Computed values

amorphous gallium zinc oxide with an atomic Ga:Zn ratio of 2:1, Ga atom (bonded to 4 O at 1.82 to 1.90 Å), pristine structure from quench run 2 | LAK on r2SCAN geometries (remark: such values missed their lab check; a learned potential made the glass) | quadrupole coupling C_Q of ⁷¹Ga: -12.0 MHz
C [Fd-3m], perfect screw dislocation, Burgers vector 1/2⟨110⟩, line along ⟨110⟩, core structure: glide set, reconstructed with a double period, dipole array with cores 12 Å apart | r²SCAN (remark: not checked against measurements) | shortest C-C bond (at the core): 1.44 Å | longest C-C bond (at the core): 1.81 Å
gaseous Pb(OH), name: hydroxolead | ωB97X-D3(BJ) | zero-point energy: 0.319 eV
Yb-doped antipolar orthorhombic Pbca HfO2 with 18.8% Yb on the cation sites and 4.69% charge-compensating O vacancies on the O sites, zero pressure, one Hf26Yb6O61 SQS | HSE06 on r2SCAN+rVV10 geometries (remark: not checked against measurements; the polar phase is strongly distorted; a more distorted form of the stress-free polar phase is lower; the antipolar phase is strongly distorted; 4f levels left out) | highest filled level relative to the polar Pca21 phase's (aligned at the anions): 0.03 eV | lowest empty level relative to the polar Pca21 phase's (aligned at the anions): 0.12 eV
Ta [No. 229], free-standing [100] NW (diameter 0.79 nm), 9-atom repeat unit | PBEsol on rescaled r2SCAN geometries (remark: not checked against measurements) | excess energy over the bulk crystal (0 K): 1.593 eV/atom | excess energy per nominal surface area (0 K): 2.83 J/m²
monoclinic P21/c Hf0.5Zr0.5O2 with 12.5% cation-site Dy doping and 3.12% of O sites vacant for charge compensation, zero pressure, one Hf14Zr14Dy4O62 SQS | GGA-PBEsol (remark: not checked against measurements) | mean optical permittivity: 4.98
amorphous In-Ga-Zn-O (In:Ga:Zn = 3:1:1), Ga atom (bonded to 4 O; 3.69 Å from the defect) at interstitial H (charge -1; as H on metal; nearest metals Zn at 1.7 Å, In at 1.9 Å, In at 3.0 Å, In at 3.3 Å and Ga at 3.4 Å) | r²SCAN (remark: such values missed their lab check; a learned potential made the glass; usually not the lowest form at this charge) | quadrupole coupling C_Q of ⁷¹Ga: 29.2 MHz | field-gradient asymmetry η: 0.47
Si0.5Ge0.5(100)-(2×1), with one H on each dimer atom, etch step (*Ge)2(*SiH)GeH + HF(g) → (*Ge)(*SiH)GeHF + *GeH (HF breaking the Ge-Ge back bond), 1.22 nm² cell | transition-state theory on ωB97M-V//r2SCAN+rVV10 (remark: r2SCAN+rVV10 missed its lab check on barriers; one random arrangement of the alloy) | log10 of the rate of crossing the barrier in s⁻¹ (from the gas at 1 Torr, per free site, 25 °C): -24.8 | log10 of the rate of crossing the barrier in s⁻¹ (from the gas at 1 Torr, per free site, 250 °C): -12.8 | log10 of the rate of crossing the barrier in s⁻¹ (from the gas at 1 Torr, per free site, 600 °C): -6.3 | log10 of the rate constant of crossing the barrier in s⁻¹ (from the adsorbed state, 25 °C): -18.9 | log10 of the rate constant of crossing the barrier in s⁻¹ (from the adsorbed state, 250 °C): -5.7